Computed values

Within DD-r²SCANH, Se substituting for As in Na3AlAs2 (Ibam) (1 in 16) (remark: doubtful) is found to have a net spin magnetisation per cell of 1 Bohr magnetons. Within TM, Ag_Ni (site 2 of 4) in Mn₂Fe₅Ni₇ (#123) (14.3% Ag) (remark: doubtful) is found to have a net spin magnetisation per cell of 23.1 Bohr magnetons. Within rMS-RPBEl, Se_Cl in K₄HClBr₂ (#10) (1 in 4) is found to have a net spin magnetisation per cell of 0.999 Bohr magnetons. Neutral v_N in KH₂N (#18) (32-atom cell) was studied in LDA (remark: doubtful: the moment doesn't fit the electron count, so bands are partly filled on this k-mesh), where its net spin magnetisation per cell equals 0.531 Bohr magnetons and its largest on-site spin moment equals 0.013 Bohr magnetons. Within r2SCAN, neutral v_Cl (site 2 of 2) in Fr₄AuCl₃ (#65) (32-atom cell) is found to have a net spin magnetisation per cell of 1 Bohr magnetons and a largest on-site spin moment of 0.020 Bohr magnetons. Sb substituting for Si in Zr2Ge3SiN8 (R3m) (1 in 4) was studied in Hartree-Fock, where its net spin magnetisation per cell equals 1 Bohr magnetons and its largest on-site spin moment equals 0.500 Bohr magnetons. Within PBEsol, Ti_Al (site 3 of 4) in Al₄PAs₃ (#31) (1 in 16) is found to have a net spin magnetisation per cell of 1 Bohr magnetons and a largest on-site spin moment of 0.709 Bohr magnetons. Within HSE06, neutral Bi_U in UBiTe (#129) (24-atom cell) is found to have a net spin magnetisation per cell of 18.93 Bohr magnetons and a largest on-site spin moment of 2.814 Bohr magnetons. Al_C in CsCOF₃ (cesium trifluoromethoxide) (#14) (12.5% Al) was studied in LDA, where its net spin magnetisation per cell equals 1 Bohr magnetons and its largest on-site spin moment equals 0.813 Bohr magnetons. Within r2SCAN, Mg_Li in LiO (lithium peroxide) (#12) (12.5% Mg) is found to have a net spin magnetisation per cell of 1 Bohr magnetons and a largest on-site spin moment of 0.473 Bohr magnetons. Within PBEsol, a neutral Ir vacancy (site 2 of 7) in Fe3Ir13 (Amm2) (32-atom cell) (remark: doubtful) is found to have a net spin magnetisation per cell of 11.87 Bohr magnetons. Neutral Si_Fe (next to 2 Mn and 6 Si) in MnFeSi (#156) (36-atom cell) was studied in r²SCAN+rVV10 (remark: not the ground state; doubtful), where its net spin magnetisation per cell equals 14 Bohr magnetons and its largest on-site spin moment equals 2.710 Bohr magnetons. Within HSE06, Br_Cl (6-fold site) in Li₆FeCl₈ (#225) (6.25% Br) is found to have a net spin magnetisation per cell of 8 Bohr magnetons and a largest on-site spin moment of 3.650 Bohr magnetons. Zn_Cu in Cs₅CuO₂Te (#123) (1 in 4) was studied in r²SCAN+D3(BJ)-ATM (remark: doubtful: the moment doesn't fit the electron count, so bands are partly filled on this k-mesh), where its net spin magnetisation per cell equals 0.750 Bohr magnetons and its largest on-site spin moment equals 0.009 Bohr magnetons. Ru_Ti in TiS₂ (titanium disulfide) (#141) (1 in 8) was studied in r2SCAN (remark: doubtful: the moment doesn't fit the electron count, so bands are partly filled on this k-mesh), where its net spin magnetisation per cell equals 1.752 Bohr magnetons and its largest on-site spin moment equals 1.033 Bohr magnetons. Cu_Co in Mn₂CoAl (#216) (12.5% Cu) was studied in BEEF-vdW (remark: doubtful: the moment doesn't fit the electron count, so bands are partly filled on this k-mesh), where its net spin magnetisation per cell equals 14.17 Bohr magnetons and its largest on-site spin moment equals 2.745 Bohr magnetons.